DFT results

| formula | symmetry | system | method | remark | result |
|---|---|---|---|---|---|
| MgSc2O4 | Fd-3m | electrons | r2SCAN+SOC | - | Seebeck coefficient at 600 K (doping 1e+18 per cm³) -639 μV/K; Seebeck coefficient at 600 K (doping 1e+19 per cm³) -441 μV/K; Seebeck coefficient at 600 K (doping 1e+20 per cm³) -248 μV/K; Seebeck coefficient at 600 K (doping 1e+21 per cm³) -91 μV/K |
| monoclinic BaSrVS4 | P21/m | - | HSE06 | - | electronic permittivity 5.19; refractive index 2.28; birefringence 0.191; reflectance below the gap 0.152; electronic polarisability 25.2 Å³ per formula unit |
| trigonal Y6Al2SiS14 | P3 | - | r2SCAN | - | volume 21.0 Å³/atom |
| tetragonal Rh2WO6 | P42/mnm | - | r2SCAN+SOC | The undoped crystal's own electrons and holes change the coefficient by 10 μV/K or more up to 10²⁰ per cm³ at 300 K, up to 10²¹ at 600 K and up to 10²¹ at 900 K, and the second set's often at heavier doping and lower temperature too. Those values, of which some even have their sign reversed, hang on the gap, and on giving electrons and holes the same relaxation time. r2SCAN usually makes a gap too narrow. HSE06 gives these bands a gap of 1.21 eV | undoped conductivity over relaxation time (a, 300 K) 1.4 ×10¹⁸ per Ω m s; undoped conductivity over relaxation time (a, 600 K) 4.7 ×10¹⁸ per Ω m s; undoped conductivity over relaxation time (a, 900 K) 9.5 ×10¹⁸ per Ω m s; undoped conductivity over relaxation time (c, 300 K) 1.4 ×10¹⁸ per Ω m s; undoped conductivity over relaxation time (c, 600 K) 5.0 ×10¹⁸ per Ω m s; undoped conductivity over relaxation time (c, 900 K) 9.1 ×10¹⁸ per Ω m s |
| MgZnSe2 | Cm | holes | HSE06+SOC | - | highest power factor over relaxation time (300 K) 8.2 ×10¹⁰ W/(m K² s); highest power factor over relaxation time (600 K) 24 ×10¹⁰ W/(m K² s); highest power factor over relaxation time (900 K) 43 ×10¹⁰ W/(m K² s) |
| MnVO4 | Imma | - | r2SCAN+U | - | isochoric specific heat at 298 K 0.634 J/(g K) |
| CaYbInS4 | Pnma | at 300 K | r2SCAN+rVV10 | - | frequency below which heat is carried (50%) 33 cm-1; frequency below which heat is carried (90%) 114 cm-1 |
| rhombohedral Sr3ZnPdO6 | R-3c | - | r2SCAN | - | mean phonon frequency (Sr) 148 cm-1; mean phonon frequency (Zn) 152 cm-1; mean phonon frequency (Pd) 273 cm-1; mean phonon frequency (O) 383 cm-1 |